DFT results

formula, space group, method, result
orthorhombic Sr₂Pd₂Ga, "Immm, orthorhombic", r2SCAN, 4d-projected electron count per Pd site in the occupied bands 9.5; centre of gravity of the occupied Pd 4d states with respect to the Fermi energy -3.04 eV; 4s-projected electron count per Ga site in the occupied bands 1.5; centre of gravity of the occupied Ga 4s states with respect to the Fermi energy -6.20 eV; 4p-projected electron count per Ga site in the occupied bands 2.6; centre of gravity of the occupied Ga 4p states with respect to the Fermi energy -2.24 eV
tetragonal Mn₈N, "I4/mmm, tetragonal", r2SCAN, imaginary part of the interband dielectric function at 3 eV 10; imaginary part of the interband dielectric function at 5 eV 12
rhombohedral Y₂PTe, "R3m, rhombohedral", r²SCAN+rVV10, mean Y Bader volume 16.3 Å3; mean P Bader volume 31.4 Å3; mean Te Bader volume 39.1 Å3
tetragonal Zr₄RuIr₃, "I4/mmm, tetragonal", r2SCAN, imaginary part of the interband dielectric function at 0.5 eV 136; imaginary part of the interband dielectric function at 0.75 eV 54; imaginary part of the interband dielectric function at 1 eV 32; imaginary part of the interband dielectric function at 1.25 eV 24; imaginary part of the interband dielectric function at 1.5 eV 21; imaginary part of the interband dielectric function at 2 eV 18
cubic BaCaMgAl, "F4̄3m, cubic", r2SCAN, elastic stiffness constant C11 36.0 GPa; elastic stiffness constant C12 20.7 GPa; elastic stiffness constant C44 26.5 GPa
BaRhPdAl5, Imm2, r2SCAN, wavelength of the reflectance dip 390 nm; reflectivity at the dip wavelength 41 %
Ba2LaTaO6, Fm-3m, r²SCAN shifted to the HSE06 gap, static refractive index n(0) 2.01; electronic contribution to the dielectric constant 4.04; refractive index at a wavelength of 589 nm 2.05; Abbe number 35; direct absorption onset at α = 1 μm⁻¹ 5.17 eV; calculated absorption edge offset above E_g 0.20 eV
tetragonal YAgAs₂, "P4/nmm, tetragonal", r2SCAN, volume-normalised absorption cross-section of a small spherical particle in water over 400–700 nm 18 μm²/μm³; volume-normalised absorption cross-section of a small spherical particle in water over 700–1350 nm 6.9 μm²/μm³
monoclinic Rb₃Sr₂RuO₆, "C2/m, monoclinic", r2SCAN, effective hole mass parallel to a 3.3 m₀
triclinic HfSe₄Br₂Cl₄, "P1̄, triclinic", r²SCAN+rVV10, mean Hf Bader volume 11.8 Å3; mean Se Bader volume 26.0 Å3; mean Br Bader volume 34.9 Å3; mean Cl Bader volume 31.7 Å3
cubic AlTi₃N₄, "Pm3̄m, cubic", r2SCAN, wavelength of the reflectance dip 460 nm; reflectivity at the dip wavelength 13 %
rhombohedral BaMg₂Ag₂Ga₂, "R3̄m, rhombohedral", r2SCAN, V_zz at the Ba nucleus -2.23 ×10²¹ V/m²; EFG asymmetry parameter η at the Ba site 0.00; Ba NQCC (absolute value) 12.7 MHz; highest NQR transition frequency for Ba 6.36 MHz; V_zz at the Mg nucleus 0.43 ×10²¹ V/m²; EFG asymmetry parameter η at the Mg site 0.00